CsRbMg2Br3I3 in P-6m2, No. 187
functional: BLYP+D3
remark: doubtful: the cell and its end members may not have kept one structure
energy of mixing ΔE_mix (reference states: Cs2Mg2Br3I3 and Rb2Mg2Br3I3, both in space group P-6m2): 0.630 meV per atom